DFT results

Compound, Space group, System, Functional, Remark, Result, lab value
orthorhombic GaBO2S, Ima2, +3.6% [010]/[001] shear strain, r²SCAN, doubtful, reciprocal of the direction-averaged inverse hole effective mass 2.842 m₀, -
tetragonal Ti2MnCo, P4/mmm, -, PBE, -, magnetic moment 0.04 μB per atom, -
baddeleyite TiO2, -, -, HSE06, -, calculated bandgap energy 3.81 eV, "TiO2 (anatase, I41/amd): band gap 3.2 eV (bulk value)"
cubic BaSrZrPbO6, F-43m, -, PBEsol, doubtful, reciprocal of the direction-averaged inverse hole effective mass 1.229 m₀, -